Calculated properties

Q: What does HSE06@PBE give for trigonal Pb2SnS2Se(11-20) surface [P3m1] (8.5 Å thick film)?
A: The electron affinity (EA) is 3.24 eV.

Task: estimate the r2SCAN result for a nanosheet of trigonal WSeTe [P-3m1] (4 ML).
Answer: electron affinity (EA) 3.20 eV